Calculated properties

NbFe$_{2}$In (#225) by MACE-MPA-0 (machine-learned potential) → v$_{L}$ (polycrystal) 5.420 km s⁻¹, isotropic aggregate V$_{S}$ 2.997 km s⁻¹, θ$_{D}$^el 403.8 K